DFT results

| Crystal | Case | Theory | Remark | Ground-state QTAIM charge of Al [e] | Atoms-in-molecules (AIM) charge on Al with the core vacancy present and its charge counted [e] |
|---|---|---|---|---|---|
| amorphous Al$_{2}$O$_{3}$ surface at a coverage of 7.2 F atoms per nm² | surface Al atom (bonded to 2 F and 2 O; 1.0 Å below the surface's top heavy atom) | r2SCAN on r2SCAN+rVV10 geometries | one small patch, and a learned potential made the glass; the surface is metastable, as it has a lower form | 2.50 | 3.00 |